Simulation summary

r²SCAN+rVV10 gives TiO(CO3) (P212121, orthorhombic) a formation energy of -2.32 eV/atom.

r2SCAN meta-GGA predicts that LaFe5P3 (Pnma, orthorhombic) has a formation energy of -0.55 eV/atom.

r2SCAN meta-GGA predicts that Re4OsC (P-6m2, hexagonal) has a formation energy of -0.05 eV/atom.

r2SCAN meta-GGA predicts that Cu2RhTiO6 (P21, monoclinic) has a formation energy of -1.54 eV/atom.

r2SCAN meta-GGA gives BiFeO4 (I41md, tetragonal) a formation energy of -1.18 eV/atom.

DFT (PBEsol) predicts that Mn2GeC (P63/mmc, hexagonal) has a formation energy of -0.13 eV/atom.

r2SCAN meta-GGA gives ZnIn2As2Te (Cc, monoclinic) a formation energy of -0.43 eV/atom.

r2SCAN meta-GGA gives Zn2Au2O3 (P21/c, monoclinic) a formation energy of -0.94 eV/atom.

r2SCAN meta-GGA predicts that CuIrO2 (R-3m, rhombohedral) has a formation energy of -0.58 eV/atom.

r2SCAN meta-GGA gives BaTaAg (P63/mmc, hexagonal) a formation energy of 0.93 eV/atom.

r²SCAN+rVV10 gives K3Mg3Al5Ir4O24 (P312) a formation energy of -1.97 eV/atom.

r²SCAN+U+rVV10 predicts that CdMn2UO6 (P1, triclinic) has a formation energy of -2.40 eV/atom.

r2SCAN meta-GGA predicts that Nb5Ru4B (C2/m, monoclinic) has a formation energy of -0.27 eV/atom.

r2SCAN meta-GGA predicts that Co2GaGe (P-6m2, hexagonal) has a formation energy of 0.01 eV/atom.

r²SCAN+rVV10 predicts that Zn4InP5 (P21/m) has a formation energy of -0.24 eV/atom.

r2SCAN meta-GGA predicts that Ta2MnCo5B2 (P4/mbm, tetragonal) has a formation energy of -0.39 eV/atom.